First-principles data

RPBE predicts that adsorbed NH₃ on bare Mo(110) (intact molecule, surface coverage 0.89 nm^-2) has a shortest bond from adsorbate N to surface Mo of 2.35 Å.